DFT results

* orthorhombic Ti$_{12}$SnPb$_3$ in Imm2: PET-MAD-S 1.6 (machine-learned potential) formation energy -0.17 eV per atom
* orthorhombic Sc$_5$AlN$_6$ in Cmmm: PBEsol formation energy -1.93 eV per atom
* tetragonal Mo$_2$VO$_6$ in P4$_2$/mnm: r2SCAN formation energy -2.26 eV per atom
* VMo3Ga2C2 in P3m1: PBEsol formation energy -0.30 eV per atom